Simulation summary

Y3Sc (Pmm2) was studied in r2SCAN, where its magnetic moment per atom equals 0.68 Bohr magnetons per atom. Ac2NSeBr (C2/m) was studied in r²SCAN+rVV10, where its effective mass of electrons equals 0.45 m₀.